Simulation summary

Crystal  System  Method  Remark  CBM depth below vacuum [eV]
PtSe2  sheet, two layers, turned 180°, Se over a deeper Se  PBE+D3(BJ)  doubtful  4.45
HfSSe  2D form, bilayer, one layer rotated by 180°, S directly above S  DFT (LDA)  -  5.34